At the rev-vdW-DF2//r²SCAN+rVV10 level, the etch step *AlBr + *Br → AlBr2(g) (the Al is an adatom, and takes Br from the terrace) on NiAl(110) surface carrying 1.1 Br atoms per nm² on its terrace (surface area of 0.92 nm² per cell) (remark: not checked against measurements) shows a surface reaction energy before product desorption of -0.22 eV.